formula  space group  case  functional  result
Bi2 O4 Sr1  C2/m  lead at the bismuth position  r2SCAN+rVV10, against HSE06's band edges  depth of the defect's deepest level from the nearer band edge 1.21 eV; donor level below the CBM 2.54 eV; acceptor charge transition level referenced to the VBM 1.21 eV; classical capture barrier 1.13 eV; acceptor-related emission peak energy 1.80 eV
GaSBr7  Pc  P on S's site  r2SCAN+rVV10, against HSE06's band edges  depth of the defect's deepest level from the nearer band edge 1.40 eV; dopant acceptor ionisation energy from the valence-band edge 1.73 eV